Crystal & Symmetry & Functional & n-type zT_max at 600 K with κ$_{lat}$ extrapolated from 300 K \\
\hline
H$_2$HfS & R3m, rhombohedral & derived from AMSET without the carriers' screening of phonons (r2SCAN's bands fitted to HSE06's, with spin-orbit coupling), and from the phonons' Boltzmann equation (r2SCAN+rVV10) & 0.128 \\